Computed values

When a lutetium dopant on a tin site in alpha-PbO2-type SnO2 (1 in 8) is calculated with r2SCAN, the a-axis lattice constant is 4.780 Å, the b-axis lattice constant is 5.780 Å, the unit-cell parameter c is 5.276 Å, the average bond length at the dopant site (6 nearest neighbors) is 2.184 Å and the relative variation of the volume per atom is 2.371 %.
When the (110) surface of Mo2GeSi3 (P4mm) (9.1 Å film) is calculated with HSE06, the D(E) averaged from about 0.2 eV below to about 0.2 eV above EF is 0.220 states/eV per atom.
When Ca2PtAs2 (C2/m) is calculated with r2SCAN, the a-axis lattice constant is 10.63 Å, the b-axis lattice constant is 4.362 Å, the unit-cell parameter c is 10.80 Å, the theoretical density is 6.272 g/cm^3, the mean NN distance is 2.680 Å and the β (conventional cell) is 116.0 °.
We ran r2SCAN on an antimony dopant on a tin site (site 1 of 2) in ordered Sn0.5Ge0.5 (P-4m2) (1 in 16) and found that its a-axis lattice constant is 4.349 Å, its unit-cell parameter c is 12.30 Å, its average bond length at the dopant site (4 nearest neighbors) is 2.776 Å and its relative variation of the volume per atom is 0.772 %.
We ran PBEsol on the Cr2AlC(11-20) surface (R3m) (5.6 Å film) and found that its D(E) averaged from about 0.2 eV below to about 0.2 eV above EF is 0.841 states/eV per atom, its spin polarization near EF is 35.39 % and its largest single-site spin moment (m_max) is 1.826 Bohr magnetons.
When the Ti3SnC(1 0 0) surface (P4/mbm) (11.8 Å film) is calculated with PET-MAD-S 1.6 (machine-learned potential) (remark: doubtful), the surface energy is 2.34 J/m2.
When P substituting for Sb (6-fold site) in a sheet of Bi2Sb2S3Se3 (1 in 12) is calculated with PBEsol (remark: doubtful), the substitution energy is 0.54 eV.
We ran r2SCAN on Mo3Pd13 (Amm2) and found that its a-axis lattice constant is 7.643 Å, its b-axis lattice constant is 7.918 Å and its unit-cell parameter c is 7.887 Å.
We ran r2SCAN+D3(BJ) on ordered W0.5Mo0.5S2 (Pc) and found that its hole eff. mass (directional harmonic avg.) is 0.679 m_0.
When the (11-20) surface of PtCoGe (P3m1) (4.0 Å film) is calculated with r2SCAN (remark: doubtful), the surface energy is 1.17 J/m2.
When the LiNbO3-type LiUO3(11-20) surface (10.8 Å film) is calculated with PBEsol, the mean NN distance is 1.971 Å, the geometric slab thickness excluding atomic radii is 9.885 Å and the minimum interatomic distance is 1.898 Å.
We ran vdW-DF3-opt2 on an iridium dopant on a strontium site in Sr2CuO3 (Immm) (1 in 10) and found that its D(E) averaged from about 0.4 eV below to about 0.4 eV above EF is 0.293 states/eV per atom.